Fm-3m Ca(100) on Fm-3m MgO(100)
functional: r²SCAN+rVV10 with HSE06 band edges
remark: this method failed a lab check: a barrier's change between two metals on one substrate
electron Schottky barrier: 2.14 eV
hole Schottky barrier: 4.55 eV

Pm-3m Ca3SnO(100) on Pna21 ZnSiN2(100)
functional: r²SCAN+rVV10 with HSE06 band edges
valence band lineup (film measured from the substrate): 3.70 eV
conduction band lineup (film measured from the substrate): -0.940 eV

monoclinic Ni$_{3}$Sn$_{4}$(20$\bar{1}$)/trigonal PtS$_{2}$(0001) stack
functional: r²SCAN+rVV10
remark: this method failed a lab check: work of separation
work of separation per unit area: 0.797 J m-2

Fm-3m LiBr(100) on F-43m AlP(100)
functional: r²SCAN+rVV10 with HSE06 band edges
valence band lineup (film measured from the substrate): -2.71 eV
conduction band lineup (film measured from the substrate): 1.16 eV

trirutile-type nickel antimonate
functional: r2SCAN
magnetic moment per atom: 0.00 μB/atom

fcc Cu(111)/monoclinic Ba$_{2}$Bi$_{2}$O$_{5}$(10$\bar{1}$) stack
functional: r²SCAN+rVV10
remark: this method failed a lab check: work of separation
work of separation per unit area: 0.760 J m-2

body-centered cubic Na(110)/α-V$_{3}$S(101) stack, lattice match 3
functional: r²SCAN+rVV10
work of separation per unit area: 1.18 J m-2
shortest nearest-neighbour distance across the interface: 2.78 Å
Φ(film) − Φ(substrate): -1.31 eV

orthorhombic Pb$_{3}$O$_{4}$(100)/monoclinic Ba$_{3}$As$_{14}$(010) stack
functional: r²SCAN+rVV10
work of separation per unit area: 0.899 J m-2
shortest nearest-neighbour distance across the interface: 1.78 Å
interface dipole: 0.223 eV

cubic TiRu(110)/cubic ZnTe(110) stack
functional: r²SCAN+rVV10
shortest nearest-neighbour distance across the interface: 2.52 Å
interface dipole: 0.927 eV

CoCuSc$_{2}$Sn$_{2}$ (P3m1, No. 156)
functional: r2SCAN
bulk elastic modulus: 88 GPa

P42/mnm SnO2(110) on Fm-3m Mg2Si(110)
functional: r²SCAN+rVV10
work of separation per unit area: 1.75 J m-2
shortest nearest-neighbour distance across the interface: 1.79 Å
interface dipole: 1.48 eV

Ge/Si0.21875Ge0.78125 on Ge(110)
functional: HSE06 with spin–orbit coupling
conduction band lineup (second layer measured from the first layer): -0.0330 eV
valence band lineup (first layer measured from the second layer): 0.149 eV
theoretical energy gap of the first layer: 0.716 eV
theoretical energy gap of the second layer: 0.832 eV

cubic MgAu(100)/monoclinic La$_{2}$SiO$_{5}$(010) interface
functional: r²SCAN+rVV10 with HSE06 band edges
remark: this method failed a lab check: a barrier's change between two metals on one substrate
electron Schottky barrier: 1.37 eV
hole Schottky barrier: 4.87 eV

P4/nmm NdSF(001) on Fd-3m Si(110), fit 3
functional: r²SCAN+rVV10 with HSE06 band edges
remark: 4f levels left out
valence band lineup (film measured from the substrate): -2.13 eV
conduction band lineup (film measured from the substrate): -1.19 eV

monolayer HfSe$_{2}$ stacked on monolayer PtSeTe
functional: HSE06 with r²SCAN's spin-orbit shift
remark: unreliable, as it has next to no gap
theoretical energy gap of the bottom layer: 1.13 eV
theoretical energy gap of the top layer: 1.13 eV

α-Ta(100)/cubic MnS(100) stack
functional: r²SCAN+rVV10
shortest nearest-neighbour distance across the interface: 2.53 Å
interface dipole: 0.283 eV